DFT results

## AgAu (space group Pmma), on the lattice of PdAu
r²SCAN results
remark: without LO-TO splitting
highest zone-center phonon frequency: 190 cm-1